r²SCAN-D4/SMD//B3LYP-D4 gives the aqueous oxidation of the In-P bond of InCl2(H2O)-PH2 (a cluster model of InP) by Br2 (3 further explicit waters, etchant at 1 mol/L, multistep oxidation) (remark: this method missed its lab check; includes the metal's uptake of water; the metal may hold too few waters) a Gibbs free energy of the reactant complex relative to the separated reactants at 25 °C of 5.5 kJ mol⁻¹.
ωB97M-V/C-PCM//B3LYP-D4 predicts that Si–Si backbond rupture by NH2O⁻ in an aqueous medium at a Si(100) site modeled as SiH(OH)-Si on an edge of a Si10 cage with H termination (explicit solvation by 3 further H2O, 1 mol dm⁻³ etchant, by an associative mechanism) (remark: this method missed its lab check) has a Gibbs free energy of the reactant complex relative to the separated reactants at 25 °C of -26.9 kJ mol⁻¹, a ΔG‡(TS1) vs. separated reactants (Si–O formation + H transfer, 25 °C) of 14.5 kJ mol⁻¹, a ΔG for forming the first intermediate, an adduct, from the separate reactants at 25 °C of -18.7 kJ mol⁻¹, a free energy of the second transition state (Si–Si bond breaking) with respect to the isolated reactants at 25 °C of -19.1 kJ mol⁻¹, a G_rel of intermediate 2 after bond scission and attachment of a new group to the center (25 °C, reference: separated reactants) of -28.6 kJ mol⁻¹ and a ΔG(TS3, H transfer) vs. separated reactants at 25 °C of -7.6 kJ mol⁻¹.
ωB97M-V/C-PCM//B3LYP-D4 predicts that cleavage of the Si-C bond in Si(OH)3-C6H5 by aqueous HF2⁻, a cluster model for as-deposited and plasma-treated low-k dielectrics (explicit solvation by 3 further H2O, 1 mol dm⁻³ etchant, by an associative mechanism) (remark: this method missed its lab check) has a Gibbs free energy of the reactant complex relative to the separated reactants at 25 °C of 5.0 kJ mol⁻¹, a Gibbs free energy of the first transition state (Si-F bond formation) relative to the separated reactants at 25 °C of 54.3 kJ mol⁻¹, a relative Gibbs energy of the intermediate adduct (25 °C, separated reactants taken as zero) of 35.6 kJ mol⁻¹, a relative free energy of TS2 at 25 °C (Si-C cleavage and H transfer, separated reactants taken as zero) of 127.2 kJ mol⁻¹ and a free energy of the product complex with respect to the isolated reactants at 25 °C of -93.2 kJ mol⁻¹.
ωB97M-V/SMD//B3LYP-D4 predicts that the aqueous oxidation of the Si-H bond of SiH(SiH3)2-H (a cluster model of silicon) by HO2⁻ (6 further explicit waters, etchant at 1 mol/L, multistep oxidation) (remark: this method missed its lab check) has a Gibbs free energy of the reactant complex relative to the separated reactants at 25 °C of 21.9 kJ mol⁻¹, a Gibbs free energy of the first transition state (Si-O bond formation) relative to the separated reactants at 25 °C of 37.2 kJ mol⁻¹, a relative Gibbs energy of the intermediate adduct (25 °C, separated reactants taken as zero) of 24.4 kJ mol⁻¹, a ΔG‡ of TS2 measured from the separated reactants at 25 °C (H–O formation with Si–H and O–O scission) of 87.7 kJ mol⁻¹ and a free energy of the product complex with respect to the isolated reactants at 25 °C of -405.9 kJ mol⁻¹.
LC-ωPBE-D3(BJ)/SMD//B3LYP-D4 predicts that the Si(SiH3)3–Cl + HF reaction in water (Si–Cl cleavage, cluster model of Si following a halogen etch) (explicit solvation by 4 further H2O, 1 mol dm⁻³ etchant, by an associative mechanism) (remark: this method missed its lab check) has a Gibbs free energy of the reactant complex relative to the separated reactants at 25 °C of 27.7 kJ mol⁻¹, a ΔG‡(TS1) vs. separated reactants (Si–F formation + H transfer, 25 °C) of 34.5 kJ mol⁻¹, a relative Gibbs energy of the intermediate adduct (25 °C, separated reactants taken as zero) of 16.0 kJ mol⁻¹, a G_rel(TS2) at 25 °C (Si–Cl bond rupture, isolated reactants = 0) of 46.6 kJ mol⁻¹ and a free energy of the product complex with respect to the isolated reactants at 25 °C of -4.4 kJ mol⁻¹.
ωB97M-V/C-PCM//B3LYP-D4 predicts that neutral aqueous hydrolysis of In(OH)2(H2O)–OIn(OH)2(H2O) (a cluster mimicking In2O3) at the In–O bond (3 extra explicit H2O, pure water, hydrolysis reaction) (remark: this method missed its lab check; includes the metal's uptake of water; the metal may hold too few waters; forms with a further bridge, which can be much lower, were left out) has a Gibbs free energy of the reactant complex relative to the separated reactants at 25 °C of -73.4 kJ mol⁻¹, a transition-state Gibbs energy with respect to the separated reactants (In–O scission, 25 °C) of -41.1 kJ mol⁻¹ and a free energy of the product complex with respect to the isolated reactants at 25 °C of -40.6 kJ mol⁻¹.
ωB97M-V/C-PCM//B3LYP-D4 gives the Ge-Ge bond-breaking attack of NH2O⁻(aq) on the GeH(OH)2-GeH3 cluster model of germanium (explicit solvation by 3 further H2O, 1 mol dm⁻³ etchant, by an associative mechanism) (remark: this method missed its lab check) a Gibbs free energy of the reactant complex relative to the separated reactants at 25 °C of -11.9 kJ mol⁻¹, a ΔG for forming the first intermediate, an adduct, from the separate reactants at 25 °C of -2.5 kJ mol⁻¹, a free energy of the second transition state (Ge–Ge bond breaking) with respect to the isolated reactants at 25 °C of 43.3 kJ mol⁻¹, a G_rel of intermediate 2 after bond scission and attachment of a new group to the center (25 °C, reference: separated reactants) of 26.8 kJ mol⁻¹, a ΔG(TS3, H transfer) vs. separated reactants at 25 °C of 50.0 kJ mol⁻¹ and a free energy of the product complex with respect to the isolated reactants at 25 °C of -5.4 kJ mol⁻¹.
ωB97M-V/SMD//B3LYP-D4 gives aqueous-phase In–N bond scission by HF + H3O⁺ in the InN model cluster In(OH)F(H2O)-NHIn(OH)2(H2O) (pathway with the new ligand coordinating to the metal first, 3 additional explicit waters, preformed etchant complex at 1 mol/L) (remark: this method missed its lab check; includes the metal's uptake of water; the metal may hold too few waters; forms with a further bridge, which can be much lower, were left out) a Gibbs free energy of the reactant complex relative to the separated reactants at 25 °C of -119.4 kJ mol⁻¹, a Gibbs energy of the second transition state relative to the separated reactants (In-O forms, In-N breaks and H transfer, 25 °C) of -59.0 kJ/mol and a free energy of the product complex with respect to the isolated reactants at 25 °C of -153.6 kJ mol⁻¹.
PBE0-D3(BJ)/SMD//B3LYP-D4 gives the aqueous oxidation of the Si-P bond of SiH2(OH)-PH2 (a cluster model of phosphorus-doped silicon) by H2O2 with F⁻ (3 further explicit waters, etchant at 1 mol/L, its parts already together, multistep oxidation) (remark: this method missed its lab check) a Gibbs free energy of the reactant complex relative to the separated reactants at 25 °C of 5.0 kJ mol⁻¹, a ΔG‡(TS1) vs. separated reactants (Si–O formation + H transfer, 25 °C) of 55.0 kJ mol⁻¹, a relative Gibbs energy of the intermediate adduct (25 °C, separated reactants taken as zero) of 50.8 kJ mol⁻¹, a relative free energy of TS2 with respect to the isolated reactants (P-O formation, Si-P and O-O bond cleavage, transfer of 2 H, at 25 °C) of 63.1 kJ mol⁻¹ and a free energy of the product complex with respect to the isolated reactants at 25 °C of -393.5 kJ mol⁻¹.
r²SCAN-D4/SMD//B3LYP-D4 predicts that the aqueous cleavage of the Si-N bond of Si(SiH3)2(NH2)-NHSiH3 (a cluster model of silicon-rich nitride) by OH⁻ (3 further explicit waters, etchant at 1 mol/L, associative path) (remark: this method missed its lab check) has a Gibbs free energy of the reactant complex relative to the separated reactants at 25 °C of 20.2 kJ mol⁻¹, a Gibbs free energy of the first transition state (Si-O bond formation) relative to the separated reactants at 25 °C of 39.9 kJ mol⁻¹, a ΔG for forming the first intermediate, an adduct, from the separate reactants at 25 °C of 12.4 kJ mol⁻¹, a relative Gibbs energy of TS2 (hydrogen transfer, 25 °C, separated reactants as zero) of 25.6 kJ mol⁻¹, a Gibbs energy ΔG of the 2nd intermediate (addition complex) relative to the infinitely separated reactants at 25 °C of 4.8 kJ mol⁻¹ and a TS3 free energy referenced to the free reactants (Si-O bond making, 25 °C) of 47.1 kJ mol⁻¹.
ωB97M-V/C-PCM//B3LYP-D4 gives the wet-etch reaction in which aqueous HF2⁻ breaks the Si-Si bond of silicon modeled as a Si(OH)3-Si(SiH3)3 cluster (explicit solvation by 3 further H2O, 1 mol dm⁻³ etchant, by an associative mechanism) (remark: this method missed its lab check) a Gibbs free energy of the reactant complex relative to the separated reactants at 25 °C of 7.1 kJ mol⁻¹, a Gibbs free energy of the first transition state (Si-F bond formation) relative to the separated reactants at 25 °C of 49.0 kJ mol⁻¹, a ΔG for forming the first intermediate, an adduct, from the separate reactants at 25 °C of 23.8 kJ mol⁻¹, a free energy of the second transition state (Si–Si bond breaking) with respect to the isolated reactants at 25 °C of 33.0 kJ mol⁻¹, a G_rel of intermediate 2 after bond scission and attachment of a new group to the center (25 °C, reference: separated reactants) of -2.9 kJ mol⁻¹ and a G_rel of the 3rd TS (3 H transfers, T = 25 °C, separated reactants as reference) of 15.0 kJ mol⁻¹.
LC-ωPBE-D3(BJ)/SMD//B3LYP-D4 gives the wet-etch step in which H3PO4 in water breaks the Si-O bond of the SiO2 cluster model Si(OH)2F-OSi(OH)3 (no added explicit water, 1 mol L⁻¹ etchant, associative reaction path) (remark: this method missed its lab check) a Gibbs free energy of the reactant complex relative to the separated reactants at 25 °C of 0.9 kJ mol⁻¹, a Gibbs free energy of the first transition state (Si-O bond formation) relative to the separated reactants at 25 °C of 27.0 kJ mol⁻¹, a ΔG for forming the first intermediate, an adduct, from the separate reactants at 25 °C of 19.1 kJ mol⁻¹, a relative Gibbs energy of TS2 (hydrogen transfer, 25 °C, separated reactants as zero) of 56.9 kJ mol⁻¹, a Gibbs energy ΔG of the 2nd intermediate (addition complex) relative to the infinitely separated reactants at 25 °C of 51.5 kJ mol⁻¹ and a ΔG(TS3, Si–O cleavage) vs. separated reactants at 25 °C of 55.2 kJ mol⁻¹.
ωB97M-V/C-PCM//B3LYP-D4 gives Si(OH)3–CH3 + H3O⁺(aq) (Si–C acid hydrolysis, low-k OSG cluster model) (dissociative route in 1 M etchant with 2 extra explicit solvent waters) (remark: this method missed its lab check; probably too high, as the hydronium must stay beside the bond) a Gibbs free energy of the reactant complex relative to the separated reactants at 25 °C of 21.0 kJ mol⁻¹, a Gibbs energy of the first transition state relative to the separated reactants (Si-C breaks and H transfer, 25 °C) of 158.8 kJ/mol, a Gibbs energy of the first intermediate relative to the separated reactants (with the bond broken and nothing in its place, 25 °C) of 112.3 kJ/mol, a ΔG(INT2) vs. separated reactants (bond broken, site left vacant, 25 °C) of 130.5 kJ mol⁻¹, a ΔG‡(TS3) relative to separated reactants (Si–O formation + 2 H transfers, 25 °C) of 130.7 kJ mol⁻¹ and a free energy of the product complex with respect to the isolated reactants at 25 °C of -54.9 kJ mol⁻¹.
LC-ωPBE-D3(BJ)/SMD//B3LYP-D4 predicts that aqueous-phase Ga–N bond scission by HF + H3O⁺ in the GaN model cluster GaF2(H2O)-NHGa(OH)2(H2O) (pathway with the new ligand coordinating to the metal first, 3 additional explicit waters, preformed etchant complex at 1 mol/L) (remark: this method missed its lab check; includes the metal's uptake of water; the metal may hold too few waters; forms with a further bridge, which can be much lower, were left out) has a Gibbs free energy of the reactant complex relative to the separated reactants at 25 °C of -32.2 kJ mol⁻¹, a ΔG‡(TS1) vs. separated reactants (Ga–F formation + H transfer, 25 °C) of -24.5 kJ mol⁻¹, a Gibbs energy with respect to the infinitely separated reactants of the intermediate with the bond intact and a new group other than water coordinated to the metal at 25 °C of -40.1 kJ mol⁻¹, a free energy of the second transition state (Ga–N bond breaking and hydrogen transfer) with respect to the isolated reactants at 25 °C of 26.2 kJ mol⁻¹ and a free energy of the product complex with respect to the isolated reactants at 25 °C of -72.4 kJ mol⁻¹.
ωB97M-V/SMD//B3LYP-D4 predicts that the oxidation of the Si–Si bond in the silicon cluster model SiH(OH)2-SiH3 by ClO⁻ in aqueous solution (stepwise oxidative pathway, 1 M etchant, 3 added explicit waters) (remark: this method missed its lab check) has a Gibbs free energy of the reactant complex relative to the separated reactants at 25 °C of 12.8 kJ mol⁻¹, a Gibbs free energy of the first transition state (Si-O bond formation) relative to the separated reactants at 25 °C of 34.2 kJ mol⁻¹, a relative Gibbs energy of the intermediate adduct (25 °C, separated reactants taken as zero) of 19.0 kJ mol⁻¹, a Gibbs energy of the second transition state relative to the separated reactants (Si-O forms, Si-Si breaks and O-Cl breaks, 25 °C) of 35.7 kJ/mol and a free energy of the product complex with respect to the isolated reactants at 25 °C of -523.5 kJ mol⁻¹.
LC-ωPBE-D3(BJ)/SMD//B3LYP-D4 gives the aqueous cleavage of the Si-H bond of Si(OH)3-H by HF with H3O⁺ (3 further explicit waters, etchant at 1 mol/L, its parts already together, associative path) (remark: this method missed its lab check) a Gibbs free energy of the reactant complex relative to the separated reactants at 25 °C of 27.1 kJ mol⁻¹, a ΔG‡(TS1) vs. separated reactants (Si–F formation + H transfer, 25 °C) of 69.3 kJ mol⁻¹, a relative Gibbs energy of the intermediate adduct (25 °C, separated reactants taken as zero) of 49.8 kJ mol⁻¹, a Gibbs free energy of TS2 (Si–H bond cleavage with H transfer) relative to the separated reactants at 25 °C of 77.5 kJ mol⁻¹ and a free energy of the product complex with respect to the isolated reactants at 25 °C of -77.9 kJ mol⁻¹.
ωB97M-V/SMD//B3LYP-D4 gives the aqueous cleavage of the Si-Si bond of Si(OH)F-Si on an edge of a ten-atom cage cut from silicon and capped with H, as on a (100) face (a cluster model of silicon) by NH2O⁻ (3 further explicit waters, etchant at 1 mol/L, associative path) (remark: this method missed its lab check) a Gibbs free energy of the reactant complex relative to the separated reactants at 25 °C of -33.3 kJ mol⁻¹, a ΔG‡(TS1) vs. separated reactants (Si–O formation + H transfer, 25 °C) of -10.3 kJ mol⁻¹, a ΔG for forming the first intermediate, an adduct, from the separate reactants at 25 °C of -46.1 kJ mol⁻¹, a free energy of the second transition state (Si–Si bond breaking) with respect to the isolated reactants at 25 °C of -28.8 kJ mol⁻¹, a G_rel of intermediate 2 after bond scission and attachment of a new group to the center (25 °C, reference: separated reactants) of -39.5 kJ mol⁻¹ and a ΔG(TS3, H transfer) vs. separated reactants at 25 °C of -31.7 kJ mol⁻¹.
ωB97M-V/C-PCM//B3LYP-D4 gives Si-O bond breaking by H3PO4 (aqueous, SiO_xN_y cluster model SiF3-OSi(NH2)3) (explicit solvation by 3 further H2O, 1 mol dm⁻³ etchant, by an associative mechanism) (remark: this method missed its lab check) a Gibbs free energy of the reactant complex relative to the separated reactants at 25 °C of 1.6 kJ mol⁻¹, a ΔG for forming the first intermediate, an adduct, from the separate reactants at 25 °C of -14.0 kJ mol⁻¹, a Gibbs energy of the Si–O bond-forming transition state (TS2) at 25 °C measured from the reactants at infinite separation of 11.6 kJ mol⁻¹, a Gibbs energy ΔG of the 2nd intermediate (addition complex) relative to the infinitely separated reactants at 25 °C of -13.8 kJ mol⁻¹, a G_rel of the 3rd TS (2 H transfers, T = 25 °C, separated reactants as reference) of -8.0 kJ mol⁻¹ and a G_rel of the 3rd intermediate (adduct, T = 25 °C, zero at isolated reactants) of -28.1 kJ mol⁻¹.
ωB97M-V/C-PCM//B3LYP-D4 gives the aqueous cleavage of the Sn-O bond of Sn(CH3)(OH)2-OSn(OH)2CH3 (a cluster model of a tin-oxo resist) by acetic acid (with 3 extra explicit water molecules and 1 M etchant, route where the new group first attaches to the metal) (remark: this method missed its lab check; includes the metal's uptake of water; the metal may hold too few waters; forms with a further bridge, which can be much lower, were left out) a Gibbs free energy of the reactant complex relative to the separated reactants at 25 °C of -39.7 kJ mol⁻¹ and a Gibbs energy with respect to the infinitely separated reactants of the intermediate with the bond intact and a new group other than water coordinated to the metal at 25 °C of -51.2 kJ mol⁻¹.
PBE0-D3(BJ)/SMD//B3LYP-D4 predicts that aq. H2SO5 oxidation of GeH2(OH)-SiH3 (Ge-Si bond, SiGe cluster model) (3 extra waters included explicitly, relative to the preassociated etchant at 1 M, multistep oxidation path) (remark: this method missed its lab check) has a Gibbs free energy of the reactant complex relative to the separated reactants at 25 °C of 8.0 kJ mol⁻¹, a G_rel (intermediate, scissile bond intact, 25 °C, zero at separated reactants) of 69.1 kJ mol⁻¹, a Gibbs energy of the second transition state relative to the separated reactants (Ge-O forms, Ge-Si breaks, O-O breaks and H transfer, 25 °C) of 77.0 kJ/mol and a free energy of the product complex with respect to the isolated reactants at 25 °C of -436.6 kJ mol⁻¹.
DLPNO-CCSD(T)/CBS//B3LYP-D4 plus ωB97M-V/SMD solvation gives HF2⁻-induced Si–O bond scission in Si(CH3)(OH)2–OSiH3 (low-k OSG cluster model) in aqueous solution (1 further explicit water, etchant at 1 mol/L, associative path) (remark: this method missed its lab check; with so few waters the separated reactants lie too high, so the etchant seems too reactive) a Gibbs free energy of the reactant complex relative to the separated reactants at 25 °C of 11.4 kJ mol⁻¹, a Gibbs free energy of the first transition state (Si-F bond formation) relative to the separated reactants at 25 °C of 56.2 kJ mol⁻¹, a relative Gibbs energy of the intermediate adduct (25 °C, separated reactants taken as zero) of 41.9 kJ mol⁻¹, a free energy of the second transition state (Si–O bond breaking and hydrogen transfer) with respect to the isolated reactants at 25 °C of 56.1 kJ mol⁻¹ and a free energy of the product complex with respect to the isolated reactants at 25 °C of 7.6 kJ mol⁻¹.
DLPNO-CCSD(T)/CBS//B3LYP-D4 plus ωB97M-V/SMD solvation predicts that the aqueous cleavage of the Ti-N bond of TiF3-NH2 (a cluster model of the oxidised surface of a nitride of Ti) by HF (3 further explicit waters, etchant at 1 mol/L, a path on which the metal first binds the new group) (remark: this method missed its lab check; includes the metal's uptake of water; the metal may hold too few waters) has a Gibbs free energy of the reactant complex relative to the separated reactants at 25 °C of -95.5 kJ mol⁻¹, a ΔG‡(TS1) vs. separated reactants (Ti–F formation + H transfer, 25 °C) of -64.2 kJ mol⁻¹, a Gibbs energy with respect to the infinitely separated reactants of the intermediate with the bond intact and a new group other than water coordinated to the metal at 25 °C of -135.1 kJ mol⁻¹, a G_rel(TS2) at 25 °C (Ti–N bond rupture, isolated reactants = 0) of -66.0 kJ mol⁻¹ and a free energy of the product complex with respect to the isolated reactants at 25 °C of -141.7 kJ mol⁻¹.
LC-ωPBE-D3(BJ)/SMD//B3LYP-D4 predicts that neutral aqueous hydrolysis of Si(NH2)3–N(CH3)SiH3 (a cluster mimicking SiCN) at the Si–N bond (associative route in pure H₂O, 3 explicit waters in addition to the reactants) (remark: this method missed its lab check) has a Gibbs free energy of the reactant complex relative to the separated reactants at 25 °C of 4.8 kJ mol⁻¹, a relative Gibbs energy of TS2 (hydrogen transfer, 25 °C, separated reactants as zero) of 14.8 kJ mol⁻¹, a Gibbs energy ΔG of the 2nd intermediate (addition complex) relative to the infinitely separated reactants at 25 °C of -5.0 kJ mol⁻¹ and a TS3 free energy referenced to the free reactants (Si-O bond making, 25 °C) of 54.5 kJ mol⁻¹.
r²SCAN-D4/SMD//B3LYP-D4 gives the breaking of the Si-N bond by H2PO4⁻(aq) in SiN_x modeled as the cluster Si(OH)3-NHSi(OH)3 (explicit solvation by 3 further H2O, 1 mol dm⁻³ etchant, by an associative mechanism) (remark: this method missed its lab check) a Gibbs free energy of the reactant complex relative to the separated reactants at 25 °C of -21.4 kJ mol⁻¹, a Gibbs free energy of the first transition state (Si-O bond formation) relative to the separated reactants at 25 °C of 35.1 kJ mol⁻¹, a relative Gibbs energy of the intermediate adduct (25 °C, separated reactants taken as zero) of -9.6 kJ mol⁻¹, a G_rel(TS2) at 25 °C (Si–N bond rupture, isolated reactants = 0) of -1.2 kJ mol⁻¹ and a free energy of the product complex with respect to the isolated reactants at 25 °C of -57.4 kJ mol⁻¹.
r²SCAN-D4/SMD//B3LYP-D4 predicts that the aqueous cleavage of the Zn-O bond of Zn(OH)(H2O)2-OSn(OH)3 (a cluster model of an oxide of In, Ga, Zn or Sn, such as IGZO or ITO) by F⁻ (3 further explicit waters, etchant at 1 mol/L, a path on which the metal first binds the new group) (remark: this method missed its lab check; includes the metal's uptake of water; the metal may hold too few waters; forms with a further bridge, which can be much lower, were left out) has a Gibbs free energy of the reactant complex relative to the separated reactants at 25 °C of -95.8 kJ mol⁻¹ and a Gibbs free energy of the first transition state (Zn-F bond formation) relative to the separated reactants at 25 °C of -81.3 kJ mol⁻¹.
ωB97M-V/C-PCM//B3LYP-D4 predicts that the SiH3-SiH3/OH⁻ etch reaction (silicon cluster model, Si-Si bond breaking, aqueous) (no added explicit water, 1 mol L⁻¹ etchant, associative reaction path) (remark: this method missed its lab check; with so few waters the separated reactants lie too high, so the etchant seems too reactive) has a Gibbs free energy of the reactant complex relative to the separated reactants at 25 °C of 17.5 kJ mol⁻¹, a ΔG for forming the first intermediate, an adduct, from the separate reactants at 25 °C of -48.2 kJ mol⁻¹, a G_rel of intermediate 2 after bond scission and attachment of a new group to the center (25 °C, reference: separated reactants) of -68.6 kJ mol⁻¹, a ΔG(TS3, H transfer) vs. separated reactants at 25 °C of -54.7 kJ mol⁻¹ and a free energy of the product complex with respect to the isolated reactants at 25 °C of -118.7 kJ mol⁻¹.
ωB97M-V/SMD//B3LYP-D4 gives Ge–Ge bond rupture on H₂O attack in aqueous medium (germanium represented by the cluster Ge(GeH3)(OH)2–GeH3) (pure water, 2 explicit water molecules added, direct reaction, no adduct formed) (remark: this method missed its lab check) a Gibbs free energy of the reactant complex relative to the separated reactants at 25 °C of 13.9 kJ mol⁻¹, a ΔG‡ relative to separated reactants at 25 °C (TS1: Ge–O forming, Ge–Ge breaking, H transfer) of 147.6 kJ mol⁻¹, an intermediate free energy referenced to the free reactants (bond broken, entering group bonded to the centre, 25 °C) of 133.9 kJ mol⁻¹ and a free energy of the product complex with respect to the isolated reactants at 25 °C of 5.1 kJ mol⁻¹.
ωB97M-V/C-PCM//B3LYP-D4 predicts that the aqueous reaction Hf(OSiH3)2(OH)-OSiH3 + HCl (Hf–O cleavage, Hf silicate cluster model) (pathway with the new ligand coordinating to the metal first, 3 additional explicit waters, preformed etchant complex at 1 mol/L) (remark: this method missed its lab check; includes the metal's uptake of water; the metal may hold too few waters; forms with a further bridge, which can be much lower, were left out) has a Gibbs free energy of the reactant complex relative to the separated reactants at 25 °C of -101.5 kJ mol⁻¹, a Gibbs free energy of the first transition state (Hf-Cl bond formation) relative to the separated reactants at 25 °C of -66.5 kJ mol⁻¹, a Gibbs free energy at 25 °C of intermediate Int1 (after the metal binds a new ligand other than water, before bond cleavage) referenced to the infinitely separated reactants of -111.0 kJ mol⁻¹, a ΔG(separated reactants → TS2) at 25 °C with 2 H transfers in TS2 of -64.8 kJ mol⁻¹, a ΔG(separated reactants → Int2) at 25 °C, with the bond still intact and a new ligand other than water on the metal of -72.6 kJ mol⁻¹ and a ΔG(TS3, Hf–O cleavage) vs. separated reactants at 25 °C of -50.8 kJ mol⁻¹.
DLPNO-CCSD(T)/CBS//B3LYP-D4 plus ωB97M-V/SMD solvation gives neutral aqueous hydrolysis of Si(OH)2F–OSiH3 (a cluster mimicking SiO2) at the Si–O bond (in water alone, 1 additional explicit solvent water, associative mechanism) (remark: this method missed its lab check) a Gibbs free energy of the reactant complex relative to the separated reactants at 25 °C of 10.0 kJ mol⁻¹, a Gibbs free energy of the first transition state (Si-O bond formation) relative to the separated reactants at 25 °C of 44.9 kJ mol⁻¹, a ΔG for forming the first intermediate, an adduct, from the separate reactants at 25 °C of 43.9 kJ mol⁻¹, a ΔG(separated reactants → TS2) at 25 °C with 2 H transfers in TS2 of 91.4 kJ mol⁻¹ and a free energy of the product complex with respect to the isolated reactants at 25 °C of 28.6 kJ mol⁻¹.
r²SCAN-D4/SMD//B3LYP-D4 predicts that the aqueous cleavage of the Zr-N bond of ZrF3-NH2 (a cluster model of the oxidised surface of a nitride of Zr) by HCl (3 further explicit waters, etchant at 1 mol/L, its parts already together, a path on which the metal first binds the new group) (remark: this method missed its lab check; includes the metal's uptake of water; the metal may hold too few waters) has a Gibbs free energy of the reactant complex relative to the separated reactants at 25 °C of -163.0 kJ mol⁻¹, a Gibbs free energy of the first transition state (Zr-Cl bond formation) relative to the separated reactants at 25 °C of -130.5 kJ mol⁻¹, a Gibbs energy with respect to the infinitely separated reactants of the intermediate with the bond intact and a new group other than water coordinated to the metal at 25 °C of -158.6 kJ mol⁻¹, a free energy of the second transition state (Zr–N bond breaking and hydrogen transfer) with respect to the isolated reactants at 25 °C of -116.3 kJ mol⁻¹ and a free energy of the product complex with respect to the isolated reactants at 25 °C of -171.6 kJ mol⁻¹.
DLPNO-CCSD(T)/CBS//B3LYP-D4 plus ωB97M-V/SMD solvation predicts that the aqueous cleavage of the Si-H bond of Si(SiH3)(OH)2-H (a cluster model of silicon) by NH2O⁻ (3 further explicit waters, etchant at 1 mol/L, associative path) (remark: this method missed its lab check) has a Gibbs free energy of the reactant complex relative to the separated reactants at 25 °C of -27.7 kJ mol⁻¹, a ΔG‡(TS1) vs. separated reactants (Si–O formation + H transfer, 25 °C) of 11.4 kJ mol⁻¹, a ΔG for forming the first intermediate, an adduct, from the separate reactants at 25 °C of -11.4 kJ mol⁻¹, a G_rel(TS2) at 25 °C (Si–H bond rupture, isolated reactants = 0) of 48.7 kJ mol⁻¹, a G_rel of intermediate 2 after bond scission and attachment of a new group to the center (25 °C, reference: separated reactants) of 13.4 kJ mol⁻¹ and a ΔG(TS3, H transfer) vs. separated reactants at 25 °C of 19.7 kJ mol⁻¹.
ωB97M-V/C-PCM//B3LYP-D4 gives the wet-etch step in which HF in water breaks the In-As bond of the InAs cluster model In(OH)2(H2O)-AsH2 (1 further explicit water, etchant at 1 M, pathway in which the metal is attacked first by the new group) (remark: this method missed its lab check; includes the metal's uptake of water; the metal may hold too few waters) a Gibbs free energy of the reactant complex relative to the separated reactants at 25 °C of -5.7 kJ mol⁻¹, a ΔG‡(TS1) vs. separated reactants (In–F formation + H transfer, 25 °C) of 9.3 kJ mol⁻¹, a Gibbs free energy at 25 °C of intermediate Int1 (after the metal binds a new ligand other than water, before bond cleavage) referenced to the infinitely separated reactants of -35.9 kJ mol⁻¹, a ΔG(separated reactants → TS2) at 25 °C with 3 H transfers in TS2 of 79.2 kJ mol⁻¹, a ΔG(separated reactants → Int2) at 25 °C, with the bond still intact and a new ligand other than water on the metal of 31.6 kJ mol⁻¹ and a ΔG(TS3, In–As cleavage) vs. separated reactants at 25 °C of 21.6 kJ mol⁻¹.